DFT results

According to OFR2, substitutional W on the Sc site in ScPd5Al4 intermetallic in No. 123 (1 out of 4) has an electronic density of states near the Fermi level (within about 0.4 eV) of 0.479 states/eV per atom. At the DFT (LDA) level, substitutional Cu on the Al site (site 2 of 2) in D022 NbAl3 (1 out of 27) shows an electronic density of states near the Fermi level (within about 0.4 eV) of 0.265 states/eV per atom. According to r²SCAN+D3(BJ), a neutral Rh vacancy in MgRhPdGa in F-43m (32-atom cell) has an electronic density of states near the Fermi level (within about 0.4 eV) of 0.351 states/eV per atom. At the DFT-PBEsol level, a neutral vacancy on the Ag sublattice (next to 9 Ag and 3 Au) in Au3Ag7Al intermetallic in No. 143 (cell size N_atoms = 33) shows an electronic density of states near the Fermi level (within about 0.4 eV) of 0.290 states/eV per atom. According to optB88-vdW, Ba2Pt4NiGe3 (barium platinum nickel germanide) in No. 115 has an electronic density of states near the Fermi level (within about 0.4 eV) of 0.755 states/eV per atom. At the HISS level, substitutional Ir on the Co site (6-fold site) in Zr4Co7Ge6 (zirconium cobalt germanide) in No. 229 (1 out of 14) shows an electronic density of states near the Fermi level (within about 0.4 eV) of 0.367 states/eV per atom. According to SOGGA, substitutional In on the Cu site in Pt2CuAl intermetallic in No. 123 (25% In doping) has an electronic density of states near the Fermi level (within about 0.4 eV) of 0.240 states/eV per atom. At the BEEF-vdW level, Pd substituting for Rh in IrRhNi2 in I-4m2 (1 in 9) shows an electronic density of states near the Fermi level (within about 0.4 eV) of 1.417 states/eV per atom. According to BEEF-vdW, neutral interstitial Bi in Bi5S8 (bismuth sulfide) in No. 216 (cell size N_atoms = 26) has an electronic density of states near the Fermi level (within about 0.4 eV) of 0.110 states/eV per atom. According to DFT-HSE06, substitutional Lu (12-fold site) in beta-W (1 out of 32) has an electronic density of states near the Fermi level (within about 0.4 eV) of 0.406 states/eV per atom. At the MVS level, Fe substituting for Ti (15-fold site) in Ti5Si3 in P63/mcm (1 in 20) shows an electronic density of states near the Fermi level (within about 0.4 eV) of 0.704 states/eV per atom, a total magnetization of the cell of 0.025 Bohr magnetons and a largest local magnetic moment (spin contribution) of 0.044 Bohr magnetons. According to DFT-PBEsol, Sc2Rh4ZnAgB in No. 107 has an electronic density of states near the Fermi level (within about 0.4 eV) of 0.243 states/eV per atom, an isotropic shear modulus μ (Hill approximation) of 57.25 GPa, a Hill Young's modulus E_H of 154.8 GPa, a highest zone-center phonon frequency of the computed cell of 616.9 cm-1, an enthalpy of mixing ΔH_mix from the I4/mmm end members Sc2Rh4Zn2B and Sc2Rh4Ag2B of -9.359 meV/atom and a Poisson's ratio (Hill) of 0.352. According to DFT-HSE06, a neutral As interstitial in Sc4As3S in Cmmm (32-atom cell) has an electronic density of states near the Fermi level (within about 0.4 eV) of 0.194 states/eV per atom. According to r²SCAN+rVV10, substitutional Fe on the Ni site (site 1 of 2) in TiCoNi6 intermetallic in No. 123 (1 out of 24) has an electronic density of states near the Fermi level (within about 0.4 eV) of 0.780 states/eV per atom, a spin polarisation in the vicinity of the Fermi level of -66.62 %, a total magnetization of the cell of 18.8 Bohr magnetons and a largest local magnetic moment (spin contribution) of 2.770 Bohr magnetons. At the DFT-HSE06 level, a neutral O interstitial in Sr3Ni3Ga4 in R3m (30-atom cell) (remark: doubtful: the average over energy may be far from the value at the Fermi level itself, and can even change the other way) shows an electronic density of states near the Fermi level (within about 0.4 eV) of 0.312 states/eV per atom. At the DFT (LDA) level, Sc8As4SbPSe2 in No. 12 shows an electronic density of states near the Fermi level (within about 0.4 eV) of 0.320 states/eV per atom. According to DFT-HSE06, La3Cu2Al3 intermetallic in No. 11 has an electronic density of states near the Fermi level (within about 0.4 eV) of 0.572 states/eV per atom. At the BEEF-vdW level, substitutional B on the C site (site 2 of 3) in Ti3VAl2C2 (titanium vanadium aluminum carbide) in No. 164 (25% B doping) shows an electronic density of states near the Fermi level (within about 0.4 eV) of 0.479 states/eV per atom. At the DFT-HSE06 level, substitutional Mn on the vanadium site in NbVW2 intermetallic in No. 216 (1 out of 8) shows an electronic density of states near the Fermi level (within about 0.4 eV) of 0.638 states/eV per atom. At the HISS level, neutral Ca on the Se site (next to 6 La) in CaLa3Se4 (calcium lanthanum selenide) in No. 221 (cell size N_atoms = 32) shows an electronic density of states near the Fermi level (within about 0.4 eV) of 0.355 states/eV per atom. According to rVV10, substitutional N on the S site (site 4 of 4) in TaWV2S8 (tantalum tungsten vanadium sulfide) in No. 187 (1 out of 24) has an electronic density of states near the Fermi level (within about 0.4 eV) of 0.425 states/eV per atom, a spin polarisation in the vicinity of the Fermi level of -20.66 %, a total magnetization of the cell of 5.676 Bohr magnetons and a largest local magnetic moment (spin contribution) of 0.856 Bohr magnetons. At the r²SCAN+rVV10 level, neutral Fe on the Ti site in TiFeNiAl intermetallic in No. 216 (cell size N_atoms = 32) shows an electronic density of states near the Fermi level (within about 0.4 eV) of 0.440 states/eV per atom, a spin polarisation in the vicinity of the Fermi level of 44.36 %, a total magnetization of the cell of 12 Bohr magnetons and a largest local magnetic moment (spin contribution) of 2.925 Bohr magnetons. According to DFT-HSE06, a neutral Sb vacancy in Ba7BiSb2O2 in I4/mmm (24-atom cell) (remark: doubtful) has an electronic density of states near the Fermi level (within about 0.4 eV) of 0.494 states/eV per atom. At the DFT-HSE06 level, Nb6C3N in R3 shows an electronic density of states near the Fermi level (within about 0.4 eV) of 0.364 states/eV per atom. According to DFT-r2SCAN, Mn4PAs3 in No. 6 (remark: doubtful) has an electronic density of states near the Fermi level (within about 0.4 eV) of 0.427 states/eV per atom, a spin polarisation in the vicinity of the Fermi level of 8.57 % and a largest local magnetic moment (spin contribution) of 3.741 Bohr magnetons. According to DFT-r2SCAN, a neutral vacancy on the Ta sublattice in K3ScTa2O9 (potassium scandium tantalum oxide) in No. 164 (cell size N_atoms = 30) has an electronic density of states near the Fermi level (within about 0.4 eV) of 0.519 states/eV per atom. According to BEEF-vdW, Mg5La6Ag intermetallic in No. 65 has an electronic density of states near the Fermi level (within about 0.4 eV) of 1.117 states/eV per atom. At the SG4 level, substitutional Sn on the Zn site in Mg6ZnAl intermetallic in No. 12 (1 out of 4) shows an electronic density of states near the Fermi level (within about 0.4 eV) of 0.386 states/eV per atom. At the r²SCAN+SOC level, substitutional Ti on the Ta site in TaNbW4 intermetallic in No. 164 (1 out of 6) shows an electronic density of states near the Fermi level (within about 0.4 eV) of 0.524 states/eV per atom. At the DFT (LDA) level, substitutional Ga on the Zn site in BaLaAu2Zn2 intermetallic in No. 164 (12.5% Ga doping) shows an electronic density of states near the Fermi level (within about 0.4 eV) of 0.727 states/eV per atom. At the HISS level, substitutional Zn on the Ni site (next to 3 Ni, 6 Ru and 5 Si) in RuNiSi (ruthenium nickel silicide) in No. 156 (1 out of 12) shows an electronic density of states near the Fermi level (within about 0.4 eV) of 0.334 states/eV per atom. According to r²SCAN+D3(BJ)-ATM, substitutional In on the Si site (next to 4 Nb, 9 Si and 1 Ti) in TiNb2Si6 (titanium niobium silicide) in No. 21 (1 out of 24) has an electronic density of states near the Fermi level (within about 0.4 eV) of 0.274 states/eV per atom.